formula & symmetry & functional & result \\
\hline
Ge$_{19}$Si$_{4}$Sn$_{3}$ & R3, no. 146 & HSE06 & theoretical energy band gap 0.9 eV \\
AsBi$_{3}$Se$_{3}$ & P2$_{1}$/m, no. 11 & HSE06 & theoretical direct band gap 0.71 eV \\